First-principles data

Task: estimate the r2SCAN+U result for orthoferrite samarium ferrite (space group #62).
Answer: largest local spin moment inside an atomic sphere, neglecting 4f moments 3.93 μB, average spin splitting in the highest 1 eV of occupied states 0.012 eV, average spin splitting in the lowest 1 eV of unoccupied states 0.005 eV and total energy of the lowest non-AM ordering minus that of the lowest AM ordering 31 meV per magnetic atom